Computed values

* Li2 S1 Se3 Tl2 (C2): r²SCAN+D4 CBM effective mass 0.23 m_0
* Ba3 O2 S4 Sr3 (Cm): BEEF-vdW (remark: doubtful) CBM effective mass 0.51 m_0
* Cs4Sr4AsPBi2 (I4mm): HSEsol mean atomic volume 43.5 Å³/atom
* Ba1 Br1 Lu1 O6 (P312): r²SCAN+D3(BJ)-ATM mean atomic volume 15.6 Å³/atom
* As3 Au4 Ca4 P1 (Cm): PBEsol polycrystalline shear modulus in the Voigt-Reuss-Hill approximation 34.23 GPa, VRH Young's modulus 87.70 GPa, highest Gamma-point phonon wavenumber of the calculated cell 291.7 cm-1, ΔE_mix vs. P63mc CaAuAs and P63mc CaAuP 2.892 meV per atom, VRH Poisson's ratio 0.281, aggregate compressional wave velocity VP 3.796 km s⁻¹
* Mn3 Ni6 Pd1 Pt2 (C2/m): r²SCAN+rVV10 mean atomic volume 12.4 Å³/atom
* Sc2Al (I4/mmm): revTPSS mean atomic volume 20.8 Å³/atom
* alpha-SnS (Pnma), +2% uniaxial strain along [001]: PBEsol (remark: doubtful: it relaxed to a cell whose proportions differ from the given one's by over 8%) strain-induced change in total energy 0.689 meV per atom, uniaxial stress (tension positive) 0.479 GPa
* Ir1 Ti5 (Cmmm): r²SCAN-L DOS within ~0.2 eV of EF 1.351 states/eV per atom
* Ni2 Rh1 Ti3 (P4/mmm): WC DOS within ~0.2 eV of EF 1.256 states/eV per atom
* Au2 In3 Sc2 Zn1 (P-4m2): optB86b-vdW DOS within ~0.2 eV of EF 0.435 states/eV per atom
* InGa2NAs2 (Cm): r²SCAN aggregate shear-wave velocity VS 2.832 km s⁻¹, θD from elastic constants 346.0 K
* O6 Sc2 Sn1 Zn1 (R3), +1% uniaxial strain along [0001]: HSE06 computed smallest direct gap 4.836 eV
* Ga1 Pt2 Sc1 (P4/mmm): TM mean atomic volume 16.1 Å³/atom
* Ag1 Cl3 F3 Sn1 Tl1 (P1): r²SCAN static εr 7.9
* Zr2BiAsSe2 (Cm): PET-OMAD-S (machine-learned potential) highest Gamma-point phonon wavenumber of the calculated cell 246.8 cm-1, ΔE_mix vs. Immm ZrAsSe and Immm ZrBiSe -18.98 meV per atom
* cubic TiS2 (Fd-3m), -2.25% biaxial strain in the (110) plane: PET-MAD-S 1.6+D3(BJ) (machine-learned potential) (remark: without LO-TO splitting) highest Γ-point phonon frequency 416 cm-1
* Mn1 Se4 Sn1 Tl2 (I-42m), on the lattice of Tl2MnSnTe4: r²SCAN computed Eg 1.05 eV
* TiNiSi2 (Pmn21): optB86b-vdW DOS within ~0.2 eV of EF 0.372 states/eV per atom
* Ca2 Ga1 Si3 (Pmm2): PET-OMAD-S (machine-learned potential) (remark: without LO-TO splitting) highest Γ-point phonon frequency 446 cm-1
* Cd1 O4 Zn3 (Pm-3m): PBEsol mean atomic volume 10.7 Å³/atom
* Cu1 Hf2 Rh1 (P4/mmm): PBEsol lowest zone-centre optic mode frequency (negative when imaginary) 81.12 cm-1
* Al2 Rh1 (Pmmm): r²SCAN mean atomic volume 14.0 Å³/atom
* Ag1 Cu1 La1 Y1 (F-43m): PBEsol formation energy per atom -0.18 eV/atom
* Al1 Ga1 P2 (R3m), +1.5% biaxial strain in the (0001) plane: PBEsol on HSE06 bands+SOC (remark: doubtful) direction-averaged hole drift mobility at room temperature 236.5 cm²/(V s), hole mobility μ⊥ at room temperature (perpendicular to the strain plane) 525.9 cm²/(V s)
* Co1 Ni4 Ru3 (P4/mmm), on the lattice of CoPt3Ni4: PBEsol computed Eg 0.00 eV
* As1 Bi1 Cs2 Sr2 (P4mm): PBEsol lowest zone-centre optic mode frequency (negative when imaginary) 23.88 cm-1
* 9R perovskite BaSiO3, -4.5% uniaxial strain along [1-100], other dimensions held: r²SCAN mean nearest-neighbor separation 1.973 Å, d_min(Si–first shell) 1.780 Å, d_max from Si to its first coordination shell 1.849 Å
* WMoTiC3 (P-6): HSE06 (remark: without LO-TO splitting) highest Γ-point phonon frequency 680 cm-1
* Bi1 In2 Se1 (R-3m), on the lattice of In2BiTe: PBEsol DOS within ~0.2 eV of EF 0.468 states/eV per atom, average vF 7.927 10⁵ m/s
* Ba2 O6 Ta1 Zr1 (Fm-3m): PBEsol VRH Poisson's ratio 0.280, aggregate compressional wave velocity VP 6.295 km s⁻¹, aggregate shear-wave velocity VS 3.482 km s⁻¹, θD from elastic constants 478.5 K
* CsCl-type RuAl, -3.6% uniaxial strain along [001]: rev-vdW-DF2 DOS within ~0.2 eV of EF 0.767 states/eV per atom, average vF 5.686 10⁵ m/s, orientationally averaged unscreened plasma frequency 7.886 eV, unscreened plasma energy in the basal plane 7.814 eV, unscreened plasma frequency along c 8.028 eV, (ρλ)_avg over directions 5.581 10⁻¹⁶ Ω m²